Within N12, monoclinic PtPd3P in C2/m is found to have an electronic density of states near the Fermi level (within about 0.4 eV) of 0.474 states/eV per atom.
Within DFT-PBEsol, Mo incorporated on the Ni sublattice (Mo_Ni) in tetragonal PdNiGe in P4/nmm (1-in-8 replacement) is found to have an electronic density of states near the Fermi level (within about 0.4 eV) of 0.456 states/eV per atom.